DFT results

HSE06 run on Ge5Si [P3m1, No. 156], (11-20) surface, 4.0 Å thick hydrogen-passivated film finished: calculated Eg = 2.63 eV